- Ru(0001), with a quarter layer of O in hcp hollows (2×2), surface Ru atom (bonded to O and 9 Ru, and to Ti of the adsorbate; 1.2 Å below the adsorbate-free surface's top heavy atom) beside intact adsorbed TiBr4, coverage 0.99 per nm²: r²SCAN+rVV10 (remark: partly dissociated, with a bond stretched by over 18%; at best metastable, as a reacted form is lower; a bond of the surface opens) d(Ru–O) 2.18 Å, lower end of the Ru–Ru bond-length range 2.54 Å, maximum Ru–Ru bond length 2.76 Å, distance from surface Ru to the bonded Ti atom of the adsorbate 2.63 Å